Calculated properties

formula & space group & method & result \\
\hline
CaAuI & P4/nmm & vdW-DF-cx & net magnetic moment μ 0.00 μB/atom \\
rubidium potassium cadmium oxide Rb$_5$K$_5$Cd$_3$O$_8$ & Cm & DD-r²SCANH with spin-orbit coupling & calculated energy band gap 3.70 eV \\